{"compound": "moncheite (PtTe2)", "system": "Ni_Pt, 1 of 9 replaced", "method": "DFT (LDA)", "N(E) within ~0.4 eV of EF [states/eV per atom]": 0.411}
{"compound": "monoclinic Sc3HfTi4N8 (scandium hafnium titanium nitride)", "space_group": "C2/m, No. 12", "method": "BLYP", "N(E) within ~0.4 eV of EF [states/eV per atom]": 0.367}
{"compound": "rock-salt ScP", "space_group": "Fm-3m", "system": "Se substituting for P, 1 in 27", "method": "HISS", "N(E) within ~0.4 eV of EF [states/eV per atom]": 0.075}
{"compound": "tetragonal LaNiN (lanthanum nickel nitride)", "space_group": "P42/mmc, No. 131", "system": "Cl_N, 1 of 8 replaced", "method": "MS-PBEl", "N(E) within ~0.4 eV of EF [states/eV per atom]": 0.447}
{"compound": "tetragonal intermetallic LaAu2ZnGa", "space_group": "I-4m2, No. 119", "system": "Ag_Au, 1 of 10 replaced", "method": "DFT (r2SCAN)", "N(E) within ~0.4 eV of EF [states/eV per atom]": 0.570}
{"compound": "trigonal intermetallic Ti2Ni3CuAl2", "space_group": "P3m1, No. 156", "system": "Co_Ni (next to 3 Al, 1 Cu, 3 Ni and 4 Ti), 1 of 12 replaced", "method": "hybrid DFT (HSE06)", "N(E) within ~0.4 eV of EF [states/eV per atom]": 0.395}
{"compound": "monoclinic PdNi7GeSi7", "space_group": "Pm, No. 6", "system": "neutral V_Si (site 4 of 7), 32-atom simulation cell", "method": "r2SCAN+rVV10", "N(E) within ~0.4 eV of EF [states/eV per atom]": 0.289}
{"compound": "cubic BaAgSi (barium silver silicide)", "space_group": "P213, No. 198", "system": "Ca_Ba, 1 of 8 replaced", "method": "DFT (PBEsol)", "N(E) within ~0.4 eV of EF [states/eV per atom]": 0.499}
{"compound": "SnGe", "space_group": "P-4m2", "system": "As substituting for Ge (next to 2 Ge and 2 Sn), 1 in 16", "method": "DFT (LDA)", "N(E) within ~0.4 eV of EF [states/eV per atom]": 0.135}
{"compound": "tetragonal W2Si (tungsten silicide)", "space_group": "I4/mcm, No. 140", "method": "r2SCAN-L", "N(E) within ~0.4 eV of EF [states/eV per atom]": 0.584}
{"compound": "trigonal intermetallic LaY2Ga6", "space_group": "P-31m, No. 162", "system": "Al_Ga, 1 of 18 replaced", "method": "r2SCAN+SOC", "N(E) within ~0.4 eV of EF [states/eV per atom]": 0.404}
{"compound": "cubic TiNb3CN3", "space_group": "Pm-3m, No. 221", "system": "P_C, 1 of 4 replaced", "method": "AM05", "N(E) within ~0.4 eV of EF [states/eV per atom]": 0.423}
{"compound": "trigonal TiPt4Se5Te5", "space_group": "P3m1, No. 156", "method": "r2SCAN+D3(BJ)", "N(E) within ~0.4 eV of EF [states/eV per atom]": 0.372, "DOS spin polarization near EF [%]": 11.28, "largest atomic spin magnetic moment [μ_B]": 0.183}
{"compound": "tetragonal intermetallic YZnGa5", "space_group": "P4/mmm, No. 123", "system": "In_Ga (11-fold site), 1 of 20 replaced", "method": "hybrid DFT (HSE06)", "N(E) within ~0.4 eV of EF [states/eV per atom]": 0.301}
{"compound": "orthorhombic intermetallic NbCo2Sn", "space_group": "Pmma, No. 51", "system": "neutral V_Sn (14-fold site), 32-atom simulation cell", "method": "TM", "N(E) within ~0.4 eV of EF [states/eV per atom]": 0.620, "DOS spin polarization near EF [%]": -5.35, "total spin moment per cell [μ_B]": 9.984, "largest atomic spin magnetic moment [μ_B]": 1.111}
{"compound": "tetragonal intermetallic Pt2CuAl", "space_group": "P4/mmm, No. 123", "system": "Ni_Al, 1 of 8 replaced", "method": "DFT (r2SCAN)", "N(E) within ~0.4 eV of EF [states/eV per atom]": 0.354}
{"compound": "hexagonal intermetallic UPt2Sn", "space_group": "P63/mmc, No. 194", "system": "Ga_Sn, 1 of 8 replaced", "method": "optB86b-vdW+SOC", "N(E) within ~0.4 eV of EF [states/eV per atom]": 1.603, "total spin moment per cell [μ_B]": 6.299, "largest atomic spin magnetic moment [μ_B]": 0.888, "largest single-atom μ_orb (magnitude) [μ_B]": 0.945}
{"compound": "CuAl3", "space_group": "P-3m1", "method": "r2SCAN+rVV10", "N(E) within ~0.4 eV of EF [states/eV per atom]": 0.334}
{"compound": "TiAl3-type Pd3In", "system": "Y_In, doped with 12.5% yttrium", "method": "DFT (PBEsol)", "N(E) within ~0.4 eV of EF [states/eV per atom]": 0.566}
{"compound": "orthorhombic Lu4CS3", "space_group": "Cmmm, No. 65", "method": "DFT (PBEsol)", "N(E) within ~0.4 eV of EF [states/eV per atom]": 0.252}
{"compound": "Ti5Ge3", "space_group": "P63/mcm", "system": "Fe substituting for Ge, 1 in 12", "method": "hybrid DFT (HSE06)", "N(E) within ~0.4 eV of EF [states/eV per atom]": 0.486}
{"compound": "monoclinic SnPb4Se5S", "space_group": "C2/m, No. 12", "method": "DFT (r2SCAN)", "N(E) within ~0.4 eV of EF [states/eV per atom]": 0.306}
{"compound": "Ca2MgGa3Al4", "space_group": "P-4m2", "system": "neutral Al-on-Ca antisite, 30-atom cell", "method": "r2SCAN-L", "N(E) within ~0.4 eV of EF [states/eV per atom]": 0.294}
{"compound": "rocksalt TiC", "method": "DFT (LDA)", "N(E) within ~0.4 eV of EF [states/eV per atom]": 0.166}
{"compound": "NbCo2Pt", "space_group": "P4/mmm", "method": "r2SCAN+rVV10", "N(E) within ~0.4 eV of EF [states/eV per atom]": 0.442, "DOS spin polarization near EF [%]": -19.64, "largest atomic spin magnetic moment [μ_B]": 0.790}
{"compound": "cubic intermetallic AgIn3", "space_group": "Pm-3m, No. 221", "system": "Sn_In (10-fold site), 1 of 18 replaced", "method": "MS0", "N(E) within ~0.4 eV of EF [states/eV per atom]": 0.370}
{"compound": "hexagonal intermetallic La3Pt2In3", "space_group": "P-62m, No. 189", "system": "neutral Pt_La, 24-atom simulation cell", "method": "HISS", "N(E) within ~0.4 eV of EF [states/eV per atom]": 0.516}
{"compound": "tetragonal intermetallic HfZn8", "space_group": "I4/mmm, No. 139", "system": "neutral V_Zn (next to 2 Hf and 10 Zn), 27-atom simulation cell", "method": "DFT (r2SCAN)", "N(E) within ~0.4 eV of EF [states/eV per atom]": 0.328}
{"compound": "orthorhombic ReMoNb2Se8", "space_group": "Pmm2", "system": "neutral rhenium on the selenium site (site 2 of 4), 24 atoms/cell", "method": "r2SCAN+rVV10", "N(E) within ~0.4 eV of EF [states/eV per atom]": 0.349}
{"compound": "monoclinic RhPO5", "space_group": "C2/c, No. 15", "system": "neutral V_Rh, 28-atom simulation cell", "method": "DFT (PBEsol)", "N(E) within ~0.4 eV of EF [states/eV per atom]": 0.500, "DOS spin polarization near EF [%]": -25.36, "total spin moment per cell [μ_B]": 2.654, "largest atomic spin magnetic moment [μ_B]": 0.308}
{"compound": "orthorhombic intermetallic BaCu2Al3", "space_group": "Cmcm, No. 63", "system": "Ni_Cu, 1 of 8 replaced", "method": "AM05", "N(E) within ~0.4 eV of EF [states/eV per atom]": 0.321}
{"compound": "monoclinic ordered Y4CSe1.5S0.5", "space_group": "C2/m, No. 12", "method": "OFR2", "N(E) within ~0.4 eV of EF [states/eV per atom]": 0.560}